Compound & Theory & Heat of formation [eV per atom] \\
\hline
Heusler Ni$_2$CuSn & HSE06 & -0.18 \\